DFT results

| crystal | symmetry | system | functional | calculated band-gap energy [eV] |
|---|---|---|---|---|
| VWGe2Si2 | C2/m | lattice fixed to that of TaWGe2Si2 | HISS | 0.00 |
| LiCuGa2Se2S2 | C2 | +2.4% (010) biaxial strain | DD-RSH-CAM | 3.05 |
| CsZn4P2As | P4/mmm | lattice fixed to that of CsCd4P2As | DFT-HSE06 | 0.00 |
| CrTiSi3C5 | P3m1 | -0.5% biaxial strain in the (0001) plane | r2SCAN+rVV10 | 0.26 |
| TaSi4C3Ge2 | Cm | - | DFT-PBEsol | 0.00 |
| ordered Sr0.5Ca0.5Te | P4/mmm | - | mBEEF | 2.41 |
| BeHg3Te4 | P-43m | - | DFT-HSE06 | 0.88 |
| MgBi2O4 | C2/m | - | r2SCAN+D3(BJ)-ATM | 2.55 |
| SrPbCdO2ICl | Cm | lattice fixed to that of CaPbCdO2ICl | DFT-HSE06 | 3.89 |
| Ti3Cu | P4/mmm | - | rMS-RPBEl | 0.00 |
| HfZr2B2 | C2/m | - | HSE12s | 0.00 |
| CdSn2Br6 | C2/m | - | DSH | 3.91 |